First-principles data

Task: estimate the PBEsol on HSE06 geometries result for a Zr–O defect pair ($\mathrm{Zr_{Hf}}$–$\mathrm{O_{i}}$) in monoclinic hafnium dioxide in P2$_{1}$/c, no. 14 (charge +1, spin 1/2, about C1 symmetry) (remark: this charge is never the stable one).
Answer: net spin on all the Hf atoms 0.00 electrons, net spin on all the O atoms 1.01 electrons and net spin on all the Zr atoms -0.01 electrons